dangling bond on a Ge atom back-bonded to three O atoms near the interface between nitrided GeO2 and Ge(001), 5.1 Å into the amorphous GeO2 from interface 1, total charge 0, reaction: Ge• + H2O → Ge-OH + H by LC-ωPBE (remark: one path at one site in one model; the released atom ends up bonded, not free; an end point may not be fully relaxed; more than one step, with one saddle converged; not checked against measurements) -> forward activation energy 1.68 eV
SiO2 on Si0.75Ge0.25(110) coherently strained to Si, Si dangling bond (backed by three Si, a centre of the Pb family) near the interface, 0.9 Å into the Si0.75Ge0.25 from interface 1, total charge 0, reaction: Si-H → bare Si + H in a nearby bond by r2SCAN (remark: one path at one site in one model; the same calculation in HSE06 missed its lab check) -> forward activation energy 2.54 eV, backward barrier 0.78 eV, reaction energy 1.76 eV